Calculated properties

TaNbC in P31m / r2SCAN / mass density 11.36 g/cm³ / average distance from each atom to its closest neighbor 2.182 Å / cell length a 5.420 Å / c 4.929 Å / mean interatomic distance between carbon and its 6 nearest neighbouring atoms 2.189 Å
MgZnO2 in P3m1, Mn substituting for Zn (site 3 of 3), 11.1% Mn / LDA / total spin magnetic moment of the cell 5 μB / maximum atom-resolved spin moment 4.399 μB